DFT results

According to GAM, CsCdP in P6<sub>3</sub>/mmc has an electron effective mass m* of 0.05 m_e.
At the r²SCAN level, Y<sub>2</sub>HfP<sub>3</sub> in P-3m1 shows a volume per atom of 20.9 Å3/atom.
At the PET-OMat-S (machine-learned potential) level, Pt<sub>2</sub>CuGa in P4/mmm shows a volume per atom of 14.4 Å3/atom.
At the r²SCAN level, Ba<sub>3</sub>Ca<sub>3</sub>Sr<sub>2</sub>Ta<sub>4</sub>O<sub>18</sub> in P-6 shows a mean electronic dielectric constant ε<sub>∞</sub> of 3.563, a long-wavelength refractive index n<sub>∞</sub> averaged over polarisation directions of 1.887 and an extraordinary minus ordinary refractive index of -0.109.
According to PBEsol, Li5HF4 in R-3m has a volume per atom of 8.1 Å3/atom.
At the mBEEF level, NaBC in P-6m2 shows an electron effective mass m* of 0.37 m_e.
At the r2SCAN-L level, MgGaAl in Imma shows a volume per atom of 18.0 Å3/atom.
According to r²SCAN, MgTiIrGa in F-43m (-1% uniaxial strain along [111]) has an elastic strain energy of 1.488 meV per atom and a uniaxial tensile stress (negative in compression) of -3.008 GPa.